DFT (PBEsol) run on GaLiZn (P-6m2), wavelength: 300, thickness: 10 finished: chroma C* = 5, planar-surface αs = 27 %, VLT of a 10 nm film = 15 %, spectral width of the hyperbolic region = 0.00 eV
DFT (PBE) run on PbPd2Y2 (P4/mbm), wavelength: 633, thickness: 10 finished: chroma C* = 3, planar-surface αs = 40 %, VLT of a 10 nm film = 22 %, spectral width of the hyperbolic region = 0.00 eV
DFT (PBEsol) run on B2Pd3Sr (P6/mmm), wavelength: 532, thickness: 10 finished: chroma C* = 9, planar-surface αs = 44 %, daylight transmittance at a film thickness of 10 nm = 31 %, spectral width of the hyperbolic region = 0.00 eV, 532 nm reflectivity contrast between light polarizations = 33 points
DFT (PBE) run on Mg2S5Zr2 (P-3m1), wavelength: 633, thickness: 10 finished: chroma C* = 17, planar-surface αs = 71 %, VLT of a 10 nm film = 75 %, spectral width of the hyperbolic region = 0.22 eV